Computed values

crystal	symmetry	case	theory	remark	result
ordered In$_{0.75}$Ga$_{0.25}$Se	R3m	+1.5% isotropic strain within the (0001) plane	rVV10	without LO-TO splitting	highest optical phonon frequency at Γ 235 cm⁻¹
Mg4ZnO5	I4/mmm	-	r²SCAN	-	a-axis lattice constant 2.980 angstrom; cell parameter along the c axis 21.06 angstrom; ρ$_{calc}$ 4.309 g/cm³; mean NN distance 2.096 angstrom; minimum first-shell distance around O 2.087 angstrom; maximum first-shell bond length around oxygen 2.136 angstrom
Pb$_{2}$Sb$_{2}$O$_{7}$	C2/m	in the Ca$_{2}$Sb$_{2}$O$_{7}$ lattice	Hartree-Fock	without LO-TO splitting	highest optical phonon frequency at Γ 1017 cm⁻¹
Na$_{2}$Li$_{2}$SrP$_{2}$	R$\bar{3}$m	-	GGA-PBEsol	-	electron band mass 0.39 m_e